* ZnCr2Se4 (Fd-3m), -1.6% uniaxial strain along [111]: SevenNet-0 (machine-learned potential) mean atomic volume 21.2 Å³ per atom
* rhombohedral BaTiO3 (R3m): rigid-ion Morse (force field) (remark: doubtful) longitudinal sound speed in the polycrystalline material 6.804 km s⁻¹, transverse wave speed c_T in a polycrystalline solid 3.807 km s⁻¹, Debye characteristic temperature from elastic data 539.1 K [lab value: BaTiO3 (P4mm): longitudinal speed of sound = 5.47 km/s (thickness mode of piezoelectric plate), transverse speed of sound = 3.03 km/s (density 5.5 g/cm3)]